First-principles data

With PBEsol, we obtain for a substitutional iron impurity at the niobium site (Fe_{Nb}) in Nb4 O5 (space group P4_2/nmc) (substitution level 1/16) (remark: doubtful) an energy of substitution of 2.79 eV. With MS1, we obtain for N substituting for O (site 2 of 3) in TeO2 (space group Ima2) (1 in 32) (remark: doubtful: it includes the strain energy of another functional's geometry) an energy of substitution of 4.42 eV. With r2SCAN, we obtain for a substitutional scandium impurity at the tantalum site (Sc_{Ta}) (next to 6 Nb and 2 Ta) in Nb13 Ta3 (space group Amm2) (substitution level 1/6) an energy of substitution of 0.67 eV. With HSE06, we obtain for Mg substituting for Zn in Sc2RuZn2 (space group I4/mmm) (1 in 10) an energy of substitution of 0.30 eV. Calculations on a substitutional titanium impurity at the vanadium site (Ti_{V}) (site 2 of 3) in Ba5 O14 V5 (space group P-3m1) (substitution level 1/5) with AM05 (remark: doubtful: it includes the strain energy of another functional's geometry) yield an energy of substitution of -1.57 eV. Calculations on Zr substituting for V (next to 4 Al, 1 Mn and 9 V) in V4MnAl (space group P4/mmm) (1 in 16) with r²SCAN+SOC yield an energy of substitution of 0.55 eV. With N12, we obtain for a substitutional scandium impurity at the zirconium site (Sc_{Zr}) in Al1 Au2 Zr3 (space group Fd-3m) (substitution level 1/12) an energy of substitution of -0.30 eV. With r2SCAN, we obtain for Hf substituting for Zr in LaZrTe3 (space group C2/m) (1 in 6) an energy of substitution of 0.39 eV. With OFR2, we obtain for a substitutional silver impurity at the platinum site (Ag_{Pt}) in Al3 Cu1 Ni3 Pt1 (space group P4mm) (substitution level 1/4) (remark: doubtful: it includes the strain energy of another functional's geometry) an energy of substitution of 1.26 eV. Calculations on a substitutional nickel impurity at the platinum site (Ni_{Pt}) (site 3 of 5) in Cu5 Pt7 (space group C2) (substitution level 1/21) with MACE-MPA-0 (machine-learned potential) yield an energy of substitution of 0.07 eV. With TM, we obtain for a substitutional bismuth impurity at the selenium site (Bi_{Se}) (site 1 of 3) in Hf2 S5 Se3 Ti2 (space group Pm) (substitution level 1/6) (remark: doubtful: it includes the strain energy of another functional's geometry) an energy of substitution of 2.27 eV. With SOGGA, we obtain for a substitutional magnesium impurity at the molybdenum site (Mg_{Mo}) (15-fold site) in Mo5Si3 (pentamolybdenum trisilicide) (space group C2/c) (substitution level 1/20) an energy of substitution of 1.17 eV. Calculations on a substitutional lutetium impurity at the scandium site (Lu_{Sc}) in scandium orthoaluminate perovskite (space group Pnma) (substitution level 1/8) with PBEsol yield an energy of substitution of 0.04 eV. With r2SCAN, we obtain for a substitutional bromine impurity at the sulfur site (Br_{S}) (site 6 of 7) in Mg1 S7 Se1 Zn7 (space group P3m1) (substitution level 1/21) an energy of substitution of 2.33 eV. Calculations on a substitutional oxygen impurity at the nitrogen site (O_{N}) (site 6 of 7) in Hf1 N7 Ti1 Zr5 (space group Cm) (substitution level 1/21) with PBEsol yield an energy of substitution of -1.40 eV. With r²SCAN+rVV10, we obtain for a substitutional palladium impurity at the iron site (Pd_{Fe}) (15-fold site) in Fe5 Si3 (space group P6_3/mcm) (substitution level 1/20) an energy of substitution of -0.61 eV. With r2SCAN, we obtain for Br substituting for S (site 1 of 2) in Sn4AsSeS2 (space group P2/m) (1 in 8) an energy of substitution of -0.06 eV. With PBEsol, we obtain for N substituting for Se (4-fold site) in CsYZnSe3 (space group Cmcm) (1 in 18) an energy of substitution of 2.92 eV. Calculations on Ir substituting for Si in diamond cubic Si (space group Fd-3m) (1 in 54) with r2SCAN (remark: doubtful) yield an energy of substitution of 0.21 eV. With PBEsol, we obtain for a substitutional arsenic impurity at the copper site (As_{Cu}) in chalcopyrite copper indium disulfide (substitution level 1/8) an energy of substitution of 2.47 eV. Calculations on Ge substituting for As in SC16 GaAs (space group Pa-3) (1 in 16) with PBEsol yield an energy of substitution of 0.72 eV. Calculations on a substitutional phosphorus impurity at the selenium site (P_{Se}) in Ag1 S1 Se1 Y1 (space group P2_1) (substitution level 1/8) with PBEsol yield an energy of substitution of 2.03 eV. With SCAN+rVV10, we obtain for a substitutional copper impurity at the palladium site (Cu_{Pd}) (12-fold site) in La3 Pd5 Si1 (space group C2/m) (substitution level 1/20) (remark: doubtful: it includes the strain energy of another functional's geometry) an energy of substitution of 1.16 eV. With MACE-MPA-0 (machine-learned potential), we obtain for a substitutional mercury impurity at the cadmium site (Hg_{Cd}) in Be1 Cd1 Ge2 P4 (space group I-4) (substitution level 1/5) an energy of substitution of 0.42 eV.